DFT results

GaAlSb2 (space group R3m) by r²SCAN -> lattice thermal conductivity along the a axis at 300 K from the Boltzmann transport equation with r2SCAN 42.00 W/m·K, b-axis lattice thermal conductivity at 300 K from the Boltzmann transport equation with r2SCAN 42.00 W/m·K, c-axis κ_lat at 300 K from first-principles Boltzmann transport (r²SCAN) 38.54 W/m·K, phonon mean-free-path at a normalised accumulated thermal conductivity of 0.5 at 300 K (Peierls–Boltzmann equation, r²SCAN) 871.2 nm, average LTC at 300 K excluding isotope scattering, from r2SCAN Boltzmann transport calculations 41.75 W/m·K, four-phonon contribution to the total scattering rate of heat-carrying phonons at 300 K (BTE, r2SCAN) 16.9 %
Ag2HgGeTe4 (space group I-4) by r2SCAN+rVV10 -> lattice thermal conductivity along the a axis at 300 K from the Boltzmann transport equation with r2SCAN 0.45 W/m·K, b-axis lattice thermal conductivity at 300 K from the Boltzmann transport equation with r2SCAN 0.45 W/m·K, c-axis κ_lat at 300 K from first-principles Boltzmann transport (r²SCAN) 0.32 W/m·K, phonon mean-free-path at a normalised accumulated thermal conductivity of 0.5 at 300 K (Peierls–Boltzmann equation, r²SCAN) 5.4 nm, average LTC at 300 K excluding isotope scattering, from r2SCAN Boltzmann transport calculations 0.41 W/m·K, four-phonon contribution to the total scattering rate of heat-carrying phonons at 300 K (BTE, r2SCAN) 32.0 %
CdGeO3 ilmenite (space group R-3) by r²SCAN -> lattice thermal conductivity along the a axis at 300 K from the Boltzmann transport equation with r2SCAN 9.61 W/m·K, b-axis lattice thermal conductivity at 300 K from the Boltzmann transport equation with r2SCAN 9.61 W/m·K, c-axis κ_lat at 300 K from first-principles Boltzmann transport (r²SCAN) 7.35 W/m·K, phonon mean-free-path at a normalised accumulated thermal conductivity of 0.5 at 300 K (Peierls–Boltzmann equation, r²SCAN) 61.0 nm, average LTC at 300 K excluding isotope scattering, from r2SCAN Boltzmann transport calculations 9.00 W/m·K, four-phonon contribution to the total scattering rate of heat-carrying phonons at 300 K (BTE, r2SCAN) 6.0 %
CdAg₂SiTe₄ (space group I4̄2m, tetragonal) by r²SCAN -> lattice thermal conductivity along the a axis at 300 K from the Boltzmann transport equation with r2SCAN 1.04 W/m·K, b-axis lattice thermal conductivity at 300 K from the Boltzmann transport equation with r2SCAN 1.04 W/m·K, c-axis κ_lat at 300 K from first-principles Boltzmann transport (r²SCAN) 0.88 W/m·K, phonon mean-free-path at a normalised accumulated thermal conductivity of 0.5 at 300 K (Peierls–Boltzmann equation, r²SCAN) 45.1 nm, average LTC at 300 K excluding isotope scattering, from r2SCAN Boltzmann transport calculations 1.00 W/m·K, four-phonon contribution to the total scattering rate of heat-carrying phonons at 300 K (BTE, r2SCAN) 26.5 %